Simulation summary

Co5MnO12 (C2/m) by HSE06 => theoretical bandgap energy 2.16 eV
Sr2Ag4BiSb3 (P-4m2, tetragonal) by HSE06 => theoretical bandgap energy 0.00 eV
Au3Al (Immm, orthorhombic) by HSE06 => theoretical bandgap energy 0.00 eV
Pd5SnP (P4/mmm, tetragonal) by r2SCAN => theoretical bandgap energy 0.00 eV
Ba6Sc2Ti4O17 (P63/mmc, hexagonal) by HSE06 => theoretical bandgap energy 4.21 eV
Rb4Au2AsP (Amm2, orthorhombic) by r2SCAN+rVV10 => theoretical bandgap energy 1.14 eV
La4PNTe2 (P2/m) by HSE06 => theoretical bandgap energy 0.00 eV
NaMgBi (P4/nmm, tetragonal) by HSE06 => theoretical bandgap energy 0.72 eV
UNpNiOs (F-43m, cubic) by r2SCAN => theoretical bandgap energy 0.00 eV
Ni2Ge (P63/mmc, hexagonal) by r2SCAN => theoretical bandgap energy 0.00 eV
TiTe5 (Cmcm) by HSE06 => theoretical bandgap energy 0.00 eV
Ba3Ge2B6O16 (P-1, triclinic) by GW (G₀W₀@r2SCAN) => theoretical bandgap energy 7.63 eV
CaYSi4 (I-4m2) by r2SCAN => theoretical bandgap energy 0.00 eV
Bi6ZnO8(SO4)2 (C2) by HSE06 => theoretical bandgap energy 4.23 eV
KGeF6 (R-3m) by HSE06 => theoretical bandgap energy 0.00 eV
KCu2TaSe4 (Ama2, orthorhombic) by r2SCAN+rVV10 => theoretical bandgap energy 1.83 eV
NaAgFeF6 (P42nm) by r2SCAN+U => theoretical bandgap energy 0.34 eV
CsPdUS3 (Cmcm) by HSE06 => theoretical bandgap energy 1.06 eV
Cs3SnBr7 (P4/mbm, tetragonal) by r2SCAN+rVV10 => theoretical bandgap energy 1.92 eV
NiSe4 (P21/c, monoclinic) by HSE06 => theoretical bandgap energy 0.00 eV
LaBi3Te6 (P21/m, monoclinic) by HSE06 => theoretical bandgap energy 1.13 eV
AlPuF6 (Fm-3m, cubic) by r2SCAN+U => theoretical bandgap energy 2.24 eV
BaSrLa2Se4 (P2/m, monoclinic) by r2SCAN+rVV10 => theoretical bandgap energy 0.00 eV
SrMgPt (Pnma, orthorhombic) by r2SCAN => theoretical bandgap energy 0.00 eV
Sr5OS4 (I4, tetragonal) by HSE06 => theoretical bandgap energy 3.65 eV
CaMgZn (P21/c, monoclinic) by r2SCAN => theoretical bandgap energy 0.00 eV
Ga3AlP4 (P-43m) by GW (G₀W₀@r2SCAN) => theoretical bandgap energy 2.46 eV
EuV2O6 (C2/m, monoclinic) by HSE06 => theoretical bandgap energy 0.20 eV
NaIn(CO3)2 (R-3, rhombohedral) by HSE06 => theoretical bandgap energy 5.46 eV
TlAgB2Cl8 (R-3) by HSE06 => theoretical bandgap energy 5.57 eV
Rb2HgBr (Cmcm, orthorhombic) by HSE06 => theoretical bandgap energy 0.00 eV
C14H20Co3N22O10 (P-1, triclinic) by HSE06 => theoretical bandgap energy 3.77 eV